DFT results

[optB86b-vdW] BaVF6 (R-3m) (remark: doubtful: it includes the strain energy of another functional's geometry): ΔEf = -3.5 eV/atom
[optB86b-vdW] Hg4SSe2Te (Pmm2) (remark: doubtful: it includes the strain energy of another functional's geometry): ΔEf = -0.1 eV/atom
[GGA-PBEsol] Sn3SiGe (R3m): ΔEf = 0.1 eV/atom
[PET-OMat-S (machine-learned potential)] NaAg2TlCl6 (R3): ΔEf = -1.0 eV/atom
[SevenNet-l3i5 (machine-learned potential)] Sr2ThLi2Te5 (C2/m): ΔEf = -1.4 eV/atom
[GGA-PBEsol] NaAgPtH6 (P312): ΔEf = -0.1 eV/atom
[mBEEF] Hf2ZrSe6 (Cm): ΔEf = -1.3 eV/atom
[PET-MAD-S 1.6 (machine-learned potential)] BeCd4S2Te3 (R3m): ΔEf = -0.6 eV/atom
[HSE] Nb6PdGa (Pm-3): ΔEf = -0.2 eV/atom
[GGA-PBEsol] Ir2ZnGa (P4/mmm): ΔEf = -0.3 eV/atom
[SG4] LiCuSe (F-43m): ΔEf = -0.6 eV/atom
[HSE] CaMgIn4O8 (Pm) (remark: doubtful: it includes the strain energy of another functional's geometry): ΔEf = -1.8 eV/atom
[MS-PBEl] SrAg2Al (R-3m) (remark: doubtful: it includes the strain energy of another functional's geometry): ΔEf = -0.3 eV/atom
[r²SCAN] LiBaAs (P-6m2): ΔEf = -1.1 eV/atom
[PET-MAD-S 1.6 (machine-learned potential)] Al5PSb4 (Imm2): ΔEf = -0.3 eV/atom
[HSE] Ta3NbPd8 (C2/m): ΔEf = -0.6 eV/atom